Simulation summary

crystal  system  theory  atomic charge of Ni from Bader analysis [e]  combined Bader charge of the ligands [e]  outward shift of the Ni atom [Å]  shortest bond length between the Ni atom and the surface [Å]  number of bonds still linking the Ni atom to the surface
NiCl2(10-14)  top Ni atom (originally bonded to 5 Cl) carrying 2 THF, 1.44 nm² cell  r²SCAN+rVV10  1.23  0.13  1.00  2.34  3